{"compound": "Be atom inserted into amorphous TiN", "system": "relaxed from the largest voids, mean over sites", "method": "r2SCAN meta-GGA", "remark": "a learned potential made the glass", "atomic magnetic moment of Be at the saddle of the minimum-barrier hop [μ_B]": 0, "first-neighbor distance of Be at the saddle of the hop with the lowest activation energy [Å]": 1.62}
{"compound": "Ti", "space_group": "P63/mmc", "system": "Be_i migration", "method": "r2SCAN meta-GGA", "μ(Be) at the transition state [μ_B]": 0, "saddle-point relaxation volume [Å3]": 10.6, "closest Be-Ti contact in the saddle-point configuration [Å]": 2.15}
{"compound": "Ti5Si3", "space_group": "P63/mcm", "system": "Be_i migration", "method": "r2SCAN meta-GGA", "μ(Be) at the transition state [μ_B]": 0, "saddle-point relaxation volume [Å3]": 9.2, "closest Be-Ti contact in the saddle-point configuration [Å]": 2.18}
{"compound": "Be_Nb in a-NbN", "system": "mean over sites", "method": "r2SCAN meta-GGA", "remark": "a learned potential made the glass", "magnetic moment on Be [μ_B]": 0, "distance between Be and the closest atom [Å]": 1.68}